r²SCAN+U gives NaCr(SO4)2 [C2/m] a distance between the nearest sulfur and oxygen atoms of 1.44 Å, a distance between the nearest chromium and oxygen atoms of 1.95 Å and a distance between the nearest sodium and oxygen atoms of 2.39 Å.
DFT (r2SCAN) gives Y<sub>2</sub>IrSi [P2<sub>1</sub>/m] a distance between the nearest iridium and silicon atoms of 2.47 Å and a distance between the nearest yttrium and silicon atoms of 2.94 Å.
DFT (r2SCAN) gives TiPdAl<sub>2</sub> [P4/mmm] a distance between the nearest palladium and aluminum atoms of 2.75 Å and a distance between the nearest titanium and aluminum atoms of 2.75 Å.
r²SCAN+rVV10 gives C<sub>14</sub>H<sub>24</sub>CuN<sub>2</sub>O<sub>10</sub>S<sub>4</sub> [P-1] a distance between the nearest hydrogen and oxygen atoms of 0.97 Å, a distance between the nearest hydrogen and carbon atoms of 1.08 Å, a distance between the nearest nitrogen and carbon atoms of 1.34 Å, a NN C–C separation of 1.38 Å, a distance between the nearest oxygen and sulfur atoms of 1.46 Å and a distance between the nearest copper and oxygen atoms of 1.99 Å.
DFT (r2SCAN) gives LaPtAu [Imm2] a distance between the nearest platinum and gold atoms of 2.73 Å and a distance between the nearest lanthanum and platinum atoms of 3.06 Å.
r²SCAN+U predicts that MgMnF<sub>4</sub> [C2/c] has a distance between the nearest magnesium and fluorine atoms of 1.95 Å and a distance between the nearest manganese and fluorine atoms of 2.12 Å.
r²SCAN+rVV10 gives LiSnCl3 [R3c] a distance between the nearest lithium and chlorine atoms of 2.46 Å and a distance between the nearest tin and chlorine atoms of 2.63 Å.
r²SCAN+U predicts that CoMnAlO<sub>4</sub> [P4<sub>1</sub>22] has a distance between the nearest aluminum and oxygen atoms of 1.91 Å, a distance between the nearest cobalt and oxygen atoms of 1.94 Å and a distance between the nearest manganese and oxygen atoms of 2.00 Å.
DFT (r2SCAN) gives ZrTiW<sub>4</sub> [F-43m] a NN W–W separation of 2.66 Å, a distance between the nearest titanium and tungsten atoms of 3.13 Å and a distance between the nearest zirconium and tungsten atoms of 3.13 Å.
DFT (r2SCAN) predicts that Tl5NpO6 [C2/m] has a distance between the nearest neptunium and oxygen atoms of 1.98 Å and a distance between the nearest thallium and oxygen atoms of 2.53 Å.
r²SCAN+rVV10 gives Ca<sub>7</sub>PoBr<sub>12</sub> [R-3] a distance between the nearest calcium and bromine atoms of 2.83 Å and a distance between the nearest calcium and polonium atoms of 3.15 Å.
DFT (r2SCAN) gives Rh<sub>3</sub>CuGa<sub>2</sub> [P-3m1] a distance between the nearest rhodium and gallium atoms of 2.53 Å and a distance between the nearest rhodium and copper atoms of 2.59 Å.
DFT (r2SCAN) gives Ca<sub>2</sub>Pd<sub>3</sub>AgSn<sub>4</sub> [P-4m2] a distance between the nearest palladium and tin atoms of 2.60 Å, a distance between the nearest silver and tin atoms of 2.71 Å and a distance between the nearest calcium and tin atoms of 3.44 Å.
DFT (r2SCAN) predicts that AgAl<sub>3</sub> [P-1] has a distance between the nearest silver and aluminum atoms of 2.77 Å and a NN Al–Al separation of 2.79 Å.
r²SCAN+rVV10 gives C<sub>12</sub>H<sub>16</sub>AgClN<sub>4</sub>O<sub>6</sub> [P-42<sub>1</sub>c] a distance between the nearest carbon and hydrogen atoms of 1.09 Å, a distance between the nearest carbon and nitrogen atoms of 1.15 Å, a distance between the nearest carbon and oxygen atoms of 1.42 Å, a distance between the nearest oxygen and chlorine atoms of 1.45 Å and a distance between the nearest silver and nitrogen atoms of 2.24 Å.
DFT (r2SCAN) gives TiTaB [Cmcm] a NN B–B separation of 1.81 Å, a distance between the nearest titanium and boron atoms of 2.38 Å and a distance between the nearest tantalum and boron atoms of 2.56 Å.